Calculated properties

Fe2 Pt1 Rh5 (I4/mmm, tetragonal) was studied in PET-OMat-S (machine-learned potential), where its bulk modulus equals 96 GPa.
Within PET-OMat-S (machine-learned potential), Co6 Pd1 (C2/m, monoclinic) is found to have a bulk modulus of 170 GPa.
NaLaIn2Cl6 (R3) was studied in DFT-PBEsol, where its bulk modulus equals 16 GPa.
Be3 Mg1 S3 Se1 (Pmm2, orthorhombic) was studied in DFT-r2SCAN, where its bulk modulus equals 82 GPa.
Within SevenNet-0 (machine-learned potential), Au1 Cu2 Ge1 Te4 (Ama2, orthorhombic) is found to have a bulk modulus of 52 GPa.
Within BEEF-vdW, Br2 Ge1 (P3̄m1, trigonal) is found to have a bulk modulus of 14 GPa.
Within PET-OMat-S (machine-learned potential), Co3 Ir3 W2 (P6̄m2, hexagonal) is found to have a bulk modulus of 298 GPa.
La2 Ni2 P2 Si1 Sn1 (P4mm, tetragonal) was studied in PET-OMat-S (machine-learned potential), where its bulk modulus equals 79 GPa.
Nb10 Sn7 (P3̄1m, trigonal) was studied in DFT-PBEsol, where its bulk modulus equals 159 GPa.
GaAl3SbPAs2 (Imm2) (Imm2 order with 100% unlike pairs) was studied in PET-MAD-S 1.6+D3(BJ) (machine-learned potential), where its bulk modulus equals 66 GPa.
Within PET-OMAD-S (machine-learned potential), Ti5Mo4Al (P4/mmm) is found to have a bulk modulus of 147 GPa.
Within SevenNet-0 (machine-learned potential), Hf4FeCu3 (P4/mmm) is found to have a bulk modulus of 127 GPa.